Cu (fcc) sigma-3 (112)[1-10] symmetric tilt grain boundary containing Mo (substituting for Cu on the boundary plane, one solute atom per 0.63 nm²) was studied in r²SCAN (remark: this method missed its lab check), where its segregation energy from a substitutional site in bulk Cu (negative if bound) equals 0.03 eV.